Computed values

Formula  Case  Method  Remark  Harmonic wavenumber [1/cm]
bare beta-Si3N4 (0001)  band of the C-H stretch of CH3 bonded to N (the highest in wavenumber of 3 such; one mode per cell) at the reacting site after the step Hf(NEtMe)4 → Hf(NEtMe)3* + NEtMe*, cell covering 1.5 square nanometres  GGA-PBEsol  such values missed their lab check in r2SCAN+rVV10; the product may have lower forms  3007